CON6 in Pnma; HSE06; calculated direct gap Eg^dir 4.94 eV
Mg3CdS4 in P-4m2, no. 115; HSE06; calculated direct gap Eg^dir 3.70 eV